Computed values

binary-encounter-Bethe (BEB) theory on G0W0 levels//ωB97X-D3(BJ) gives gaseous BMe(NEtMe) (name: (ethylmethylamido)(methyl)boron) (remark: not checked against measurements) a total electron-impact ionization cross section at 50 eV of 15.9 Å², a total electron-impact ionization cross section at 70 eV of 16.7 Å², a total electron-impact ionization cross section at 100 eV of 16.1 Å², a total electron-impact ionization cross section at 200 eV of 12.6 Å², a total electron-impact ionization cross section at 500 eV of 7.34 Å² and a total electron-impact ionization cross section at 1000 eV of 4.43 Å².
DFT (r2SCAN) gives a Si dangling bond (backed by two C and one N) with added NH2 near the interface of nitrided SiO2 on 4H-SiC(11-20) (0.7 Å on the 4H-SiC side of interface 2) (remark: one site in one model; shallow levels aren't counted; a lower structure may be missing; its depth differs with its charge) an equilibrium defect charge for any Fermi-level position in the band gap of 4H-SiC of 0.00 e.